Simulation summary

At the rVV10 level, 1T-tantalum(IV) selenide (+2% uniaxial strain along [1-100]) shows a softest optical mode frequency at q = 0 (negative if unstable) of 135.3 cm^-1. At the LDA (VWN) level, S2Se2VW [P3m1] shows a magnetic moment of 0.08 μ_B/atom. According to DFT-r2SCAN, AlIn2N4Sc [R3m] has an E_form of -0.80 eV/atom. According to WC, CrN2 (chromium dinitride) [P-6m2] (remark: without LO-TO splitting) has a highest-frequency Γ mode without LO–TO splitting of 1157 cm^-1.